First-principles data

## a shorted capacitor of polar (Pca21) ZrO2 (111) between Ru(0001) electrodes, 6 cation planes thick, hcp Ru strained to fit the film, abrupt single-domain model, polarization counted from cubic fluorite, with 1/2 H added for each outermost cation at its top interface, polarized toward the top interface
TASK on r2SCAN+rVV10 geometries results
remark: not checked against measurements
n-type Schottky barrier shift at the top interface with respect to the stoichiometric case: -0.13 eV